First-principles data

Task: estimate the optB88-vdW result for S2SnZn [No. 99].
Answer: heat of formation -0.43 eV per atom

Q: What does PET-MAD-S 1.6 (machine-learned potential) give for CGeSiSn [No. 156]?
A: The cell volume per atom is 18.4 Å³/atom.

Task: estimate the DFT-PBEsol result for ordered HfGe0.5Si0.5O4 [No. 119].
Answer: mass density 7.175 g/cm^3, mean nearest-neighbour (NN) spacing 1.771 angstrom, lattice parameter a 6.654 angstrom, lattice constant c 6.124 angstrom and average nearest-neighbor distance at the 4-coordinate Ge site 1.754 angstrom

Q: What does revPBE+D3(BJ) give for CaHg2O5Sn [No. 156] (remark: doubtful: it includes the strain energy of another functional's geometry)?
A: The heat of formation is -0.97 eV per atom.